DFT results

## CuAl2S4 [R3m], freestanding sheet, 2 monolayers
PBE+D3(BJ) results
mean distance to the nearest neighbour: 2.258 Å
height between the outermost atoms: 20.97 Å
mean spacing of the layers: 11.87 Å

## TaNiAl2 [I-4m2], (100) surface, 3.7 Å film
LDA results
mean distance to the nearest neighbour: 2.494 Å
distance between the film's outermost nuclei: 2.795 Å
shortest distance between two atoms: 2.458 Å

## PdCd3, film with its surfaces parallel to the (111) planes, thickness ≈ 7 Å, Al substituted for the outermost Cd
PBEsol results
mean distance to the nearest neighbour: 2.860 Å
height between the outermost atoms: 4.735 Å
distance from a replaced site to the nearest atom of the rest of the film: 2.884 Å

## monoclinic NiP2 [C2/c], (001) surface, film 7.3 angstroms in thickness
r2SCAN results
mean distance to the nearest neighbour: 2.175 Å
distance between the film's outermost nuclei: 6.150 Å
shortest distance between two atoms: 2.149 Å

## AgAl3 [R-3m], (010) surface, film 5.8 angstroms in thickness
PBEsol results
mean distance to the nearest neighbour: 2.711 Å
distance between the film's outermost nuclei: 4.146 Å
shortest distance between two atoms: 2.684 Å

## ordered GaAs0.6Sb0.4 [C2], (100) surface, film 18.8 angstroms in thickness
PBE results
mean distance to the nearest neighbour: 2.546 Å
distance between the film's outermost nuclei: 18.01 Å
shortest distance between two atoms: 2.474 Å

## ordered In0.5Ga0.5Se [Cm], freestanding sheet, 4 monolayers
r²SCAN+D3(BJ) results
mean distance to the nearest neighbour: 2.513 Å
height between the outermost atoms: 17.95 Å
mean spacing of the layers: 4.926 Å

## ZrSSe [P3m1], freestanding sheet, 5 monolayers
r²SCAN+D3(BJ) results
mean distance to the nearest neighbour: 2.605 Å
height between the outermost atoms: 27.13 Å
mean spacing of the layers: 6.031 Å

## Au, (001) surface, film 22.4 angstroms in thickness
PBEsol results
mean distance to the nearest neighbour: 2.876 Å
distance between the film's outermost nuclei: 20.37 Å
shortest distance between two atoms: 2.862 Å

## TiMoTe4 [C2/m], sheet, 2 layers
rev-vdW-DF2 results
mean distance to the nearest neighbour: 2.746 Å
height between the outermost atoms: 10.55 Å
mean spacing of the layers: 6.922 Å

## rhombohedral CrCl3, freestanding sheet, 1 layer thick
r²SCAN+rVV10 results
mean distance to the nearest neighbour: 2.345 Å
height between the outermost atoms: 2.674 Å
lattice constant a: 5.955 Å

## GeCrTe3 [R-3], freestanding sheet, 1 layer thick
rev-vdW-DF2 results
mean distance to the nearest neighbour: 2.607 Å
height between the outermost atoms: 3.441 Å
lattice constant a: 6.858 Å

## B2 HfRu, (110) surface, film 13.8 angstroms in thickness
PBE results
mean distance to the nearest neighbour: 2.753 Å
distance between the film's outermost nuclei: 11.48 Å
shortest distance between two atoms: 2.656 Å

## Co2NiSi6 [I4/mmm], (100) surface, film 7.5 angstroms in thickness
PBEsol results
mean distance to the nearest neighbour: 2.292 Å
distance between the film's outermost nuclei: 5.902 Å
shortest distance between two atoms: 2.247 Å

## Sr2N [R-3m], (11-20) surface, film 5.7 angstroms in thickness
PBEsol results
mean distance to the nearest neighbour: 2.366 Å
distance between the film's outermost nuclei: 3.797 Å
shortest distance between two atoms: 2.308 Å

## Ti2CN [R-3m], (11-20) surface, film 6.0 angstroms in thickness
LDA results
mean distance to the nearest neighbour: 1.985 Å
distance between the film's outermost nuclei: 4.503 Å
shortest distance between two atoms: 1.955 Å